First-principles data

CuAl, film with its surfaces parallel to the (110) planes, about 10 Å thick, with bismuth in place of the outermost aluminum; DFT (LDA); density of states within about 0.2 eV of the Fermi level 0.449 states/eV per atom
bcc Fe, (110)-oriented surface, 9.8 Å thick layer; DFT-PBE; density of states within about 0.2 eV of the Fermi level 1.126 states/eV per atom; spin polarisation near the Fermi level 21.88 %; largest spin moment on one atom 2.439 μB
B33 ZrNi (Cmcm), (110)-oriented surface, 12.5 Å thick layer; DFT-PBE; density of states within about 0.2 eV of the Fermi level 0.859 states/eV per atom
B1 InN, (001)-oriented surface, 7.0 Å thick layer; DFT (r2SCAN); density of states within about 0.2 eV of the Fermi level 0.054 states/eV per atom